Simulation summary

Formula  Case  Theory  Remark  Result
bare a-HfO₂  reaction Mo(CO)6 → MoC6O6* (in which its C bonds to the surface's O), 1.19 nm² periodic slab model  r2SCAN+rVV10  one patch of a glass that a learned potential made  length of the new C-O bond in the product 1.36 Å
clean TiN(100)  (1,3-cyclohexadiene)(p-cymene)ruthenium adsorbed on a full inhibitor layer of acetic acid (bound by AcOH → C2H3O2* + ½ H2; 5.6 per nm²), less one molecule per cell,, 10 Pa gas pressure, 1.78 nm² cell  transition-state theory on r2SCAN+rVV10  not checked against measurements; with estimated vibrations  log10 of the equilibrium site occupancy (fraction of sites) by the intact molecule at 250 °C, neglecting reactions -5.3
amorphous SiO₂ surface bearing 4.1 OH groups per nm²  tris(methylcyclopentadienyl)yttrium adsorbed on a full inhibitor layer of (dimethylamino)trimethylsilane (bound by SiMe3(NMe2) + H* → SiC3H9* + C2H7N; 2.8 per nm²), less one molecule per cell,, 1.45 nm² periodic slab model  transition-state theory on r2SCAN+rVV10  not checked against measurements; one patch of a glass that a learned potential made; the slab has a lower form; with estimated vibrations  molecular desorption activation energy from the local Arrhenius slope at 250 °C 0.82 eV; log₁₀ of the Arrhenius prefactor for desorption of the intact molecule, in s⁻¹, at 250 °C 18.2; common logarithm of k_des in s⁻¹ for the molecularly adsorbed species leaving intact at 150 °C 8.4; common logarithm of k_des in s⁻¹ for the molecularly adsorbed species leaving intact at 250 °C 10.3; common logarithm of k_des in s⁻¹ for the molecularly adsorbed species leaving intact at 350 °C 11.6
pristine W(110)  HfCl4 adsorbed on a full inhibitor layer of pinacolborane (bound by HBpin → BC6H12O2* + ½ H2; 2.7 per nm²), less one molecule per cell,, 1.48 nm² periodic slab model  r2SCAN+rVV10  not checked against measurements; the inhibitors move aside, over an unknown barrier  non-dissociative adsorption energy (negative if bound) -3.06 eV
pristine Ru(0001)  reaction [C4H9S]* + CCTBA → [C4H9S]Co2(CO)5(C6H10)* + CO (CCTBA = dicobalt hexacarbonyl tert-butylacetylene) at a full inhibitor layer of butanethiol (bound by BuSH → C4H9S* + ½ H2; 5.7 per nm²), 1.57 nm² periodic slab model  r2SCAN+rVV10  not checked against measurements; from a constrained structure, not a true saddle  transition-state energy referenced to the reactants at infinite separation 6.79 eV; activation energy from the adsorbed state 7.46 eV
pristine Cu(100)  reaction Ru(EtCp)2 → C14H17Ru* + H* (by C-H scission; Ru(EtCp)2 = bis(ethylcyclopentadienyl)ruthenium) at a full inhibitor layer of butanethiol (bound by BuSH → C4H9S* + ½ H2; 5.9 per nm²), less one molecule per cell,, 10 Pa gas pressure, 1.01 nm² cell  transition-state theory on r2SCAN+rVV10  not checked against measurements; a higher saddle may lie on the way; crowded by its periodic images; the reference layer relaxed to a lower form; with estimated vibrations  Arrhenius E_a of the reaction from the adsorbed state at 250 °C 2.43 eV; log10 of the first-order pre-exponential factor for reaction of the adsorbed species in s⁻¹ at 250 °C 13.7; decadic logarithm of the rate coefficient in s⁻¹ for reaction out of the adsorbed state at 250 °C -9.7